DFT results

Within PBEsol on HSE06 geometries, the Hᵢ–Au_Si center in diamond cubic Si (charge -1, spin 1/2, about C1 symmetry, nucleus: Si with 4 Si at 2.36 to 2.37 Å, 5.95 Å from the atom with the most spin) is found to have a net spin within the atom's Voronoi cell of 0.038 electrons.